Computed values

Q: What does PET-MAD-S 1.6 (machine-learned potential) give for AgIn3P2Te2 in P-4m2?
A: The min. optical phonon freq. at Γ (imag. as negative) is 27.07 cm-1.

Q: What does mBEEF give for Pb2Bi2STe4 in R3m?
A: The average electron effective mass is 0.35 mₑ.

Q: What does HSE give for tetragonal CuHg$_{2}$GaS$_{4}$ in I$\bar{4}$?
A: The mean atomic volume is 22.2 A^3/atom.

Q: What does DFT-LDA give for orthorhombic CrAlS$_{3}$ in Cmc2$_{1}$?
A: The magnetization M is 0.60 μB/atom.

Q: What does DFT-LDA give for tetragonal Ru$_{3}$HgSiGe in I4/mmm?
A: The D(E) averaged from about 0.4 eV below to about 0.4 eV above E$_{F}$ is 0.646 states/eV per atom.

Q: What does r2SCAN0 give for orthorhombic B$_{2}$NP in Pmn2$_{1}$ (-2.25% uniaxial strain along [010], other dimensions held)?
A: The calculated direct band gap is 2.478 eV.

Q: What does GGA-PBEsol give for tetragonal AgScZr$_{2}$ in P4mm?
A: The mean atomic volume is 20.8 A^3/atom.

Q: What does r²SCAN give for rhombohedral HgAsP in R3m?
A: The reciprocal of the direction-averaged inverse hole effective mass is 0.389 mₑ, the VRH shear modulus G is 13.18 GPa, the Young's modulus (Voigt–Reuss–Hill average) is 33.53 GPa and the polycrystalline Poisson's ratio ν (Hill average) is 0.272.

Task: estimate the optB88-vdW result for cubic Cr$_{3}$Si in Fm$\bar{3}$m (remark: doubtful).
Answer: heat of formation -0.09 eV per atom
Measurements on Cr3Si (Pm-3n) find a formation enthalpy of -141.5 kJ/mol (298 K).

Task: estimate the DFT-LDA result for monoclinic SrCaI$_{4}$ in P2/m.
Answer: calculated direct band gap 3.488 eV

Task: estimate the DFT-LDA result for tetragonal NaHSeO$_{4}$ in I$\bar{4}$ (remark: doubtful: it includes the strain energy of another functional's geometry).
Answer: heat of formation -1.01 eV per atom
In experiments on NaHSeO4 (phase not stated), the formation enthalpy is -821.4 kJ/mol (298 K).

Task: estimate the DFT-LDA result for rhombohedral InGa$_{4}$PAs$_{4}$ in R3m (at 3 GPa) (remark: doubtful: the gap is so narrow that the bands may be crossed or inverted).
Answer: calculated E$_{g}$ 0.11 eV

Task: estimate the BEEF-vdW result for cubic HfTi$_{3}$CN$_{3}$ in Pm$\bar{3}$m.
Answer: mean atomic volume 10.4 A^3/atom

Q: What does MS2 give for tetragonal AlBAs$_{2}$ in P$\bar{4}$m2?
A: The calculated E$_{g}$ is 1.05 eV.

Task: estimate the r²SCAN result for tetragonal EuCuSF in P4/nmm.
Answer: heat of formation -2.28 eV per atom

Task: estimate the r²SCAN result for cubic WO$_{3}$ in Im$\bar{3}$.
Answer: calculated direct band gap 1.294 eV
In the lab, WO3 (P21/c) shows a smallest direct gap of 3.5 eV (direct optical gap, photoelectrochemical).

Q: What does GGA-PBEsol give for tetragonal NaCd$_{2}$InS$_{4}$ in I$\bar{4}$2m?
A: The reciprocal of the direction-averaged inverse hole effective mass is 0.441 mₑ, the VRH shear modulus G is 13.14 GPa, the Young's modulus (Voigt–Reuss–Hill average) is 36.15 GPa, the elastic stiffness c11 is 61.78 GPa, the elastic stiffness c12 is 43.27 GPa and the elastic stiffness c13 is 43.55 GPa.

Task: estimate the GGA-PBEsol result for tetragonal Hf$_{4}$PtPd in P4/mmm.
Answer: heat of formation -0.63 eV per atom

Task: estimate the MACE-MPA-0 (machine-learned potential) result for HfMnCu3Zn in R3m (remark: not the ground state).
Answer: VRH shear modulus G 49.81 GPa, Young's modulus (Voigt–Reuss–Hill average) 132.2 GPa, frequency of the highest optical mode at Γ in the computed cell 323.6 cm-1, polycrystalline Poisson's ratio ν (Hill average) 0.327, longitudinal wave speed c$_{L}$ in a polycrystal 4.481 km/s and polycrystalline shear wave velocity 2.274 km/s

Q: What does MACE-MPA-0 (machine-learned potential) give for Ag6BiSb in Pmm2?
A: The polycrystalline shear wave velocity is 1.218 km/s and the Debye temperature from elastic constants is 149.5 K.

Task: estimate the GGA-PBEsol result for Ir1 Rh1 Sc1 Si2 in I-4m2.
Answer: min. optical phonon freq. at Γ (imag. as negative) 130.8 cm-1

Q: What does HISS give for chalcopyrite LiInTe$_{2}$ in I$\bar{4}$2d?
A: The mean atomic volume is 32.8 A^3/atom.

Q: What does HSE give for rhombohedral LaNiSi$_{2}$ in R3m (on the lattice of SrNiSi2)?
A: The calculated E$_{g}$ is 0.00 eV.

Task: estimate the r²SCAN result for hexagonal Ta$_{2}$VN$_{3}$ in P6$_{3}$/mmc.
Answer: mean atomic volume 10.1 A^3/atom

Q: What does GGA-PBEsol give for LuAuSi in P63mc?
A: The D(E) averaged from about 0.2 eV below to about 0.2 eV above E$_{F}$ is 0.242 states/eV per atom, the VRH shear modulus G is 59.43 GPa, the Young's modulus (Voigt–Reuss–Hill average) is 152.7 GPa, the elastic stiffness c11 is 216.3 GPa, the elastic stiffness c12 is 109.0 GPa and the elastic stiffness c13 is 78.19 GPa.

Task: estimate the r2SCAN-L result for tetragonal HfNi$_{2}$Si$_{2}$ in I4/mmm (at 15 GPa).
Answer: D(E) averaged from about 0.2 eV below to about 0.2 eV above E$_{F}$ 0.518 states/eV per atom

Q: What does GGA-PBEsol give for cubic Rb$_{2}$LiInF$_{6}$ in Fm$\bar{3}$m?
A: The min. optical phonon freq. at Γ (imag. as negative) is 87.00 cm-1, the average ε$_{∞}$ is 2.321, the static refractive index n(0) averaged over directions is 1.523 and the birefringence Δn (n$_{e}$ − n$_{o}$) is 0.000.

Q: What does r²SCAN give for BeCd3Se2Te2 in Cmm2?
A: The VRH shear modulus G is 19.11 GPa, the Young's modulus (Voigt–Reuss–Hill average) is 50.89 GPa, the polycrystalline Poisson's ratio ν (Hill average) is 0.331, the longitudinal wave speed c$_{L}$ in a polycrystal is 3.701 km/s and the polycrystalline shear wave velocity is 1.860 km/s.

Q: What does r²SCAN give for monoclinic Gd$_{3}$RbTl$_{2}$S$_{6}$ in C2/m?
A: The polycrystalline Poisson's ratio ν (Hill average) is 0.255, the longitudinal wave speed c$_{L}$ in a polycrystal is 3.772 km/s, the polycrystalline shear wave velocity is 2.164 km/s and the Debye temperature from elastic constants is 238.0 K.

Task: estimate the GAM result for rhombohedral ZnCrO$_{3}$ in R$\bar{3}$.
Answer: heat of formation -1.34 eV per atom

Q: What does GGA-PBEsol give for trigonal ZrTi$_{3}$Sb$_{2}$P$_{2}$ in P3m1?
A: The elastic stiffness c33 is 201.3 GPa, the elastic stiffness c44 is 123.0 GPa, the polycrystalline Poisson's ratio ν (Hill average) is 0.250, the longitudinal wave speed c$_{L}$ in a polycrystal is 6.048 km/s, the polycrystalline shear wave velocity is 3.492 km/s and the Debye temperature from elastic constants is 438.5 K.

Q: What does r²SCAN give for rhombohedral YSc$_{2}$In$_{2}$N$_{5}$ in R$\bar{3}$m?
A: The average electron effective mass is 0.62 mₑ.